DFT results

Q: What does optB86b-vdW give for a 5-layer stack of BN in Ab Ca Ac Ba Ab stacking (site order: bottom to top, uppercase = anion) (remark: not checked against measurements; this method probably binds layers somewhat too strongly)?
A: The interlayer binding energy per interface is 25.45 meV/Å^2.

Q: What does optB86b-vdW give for a stack of MoS2, MoS2 and WS2 (bottom to top) in AbA BaB CbC stacking (sites labeled bottom to top, uppercase for anions and lowercase for cations, strained to the same lattice parameter) (remark: not checked against measurements; this method probably binds layers somewhat too strongly)?
A: The interlayer binding energy per interface is 25.24 meV/Å^2.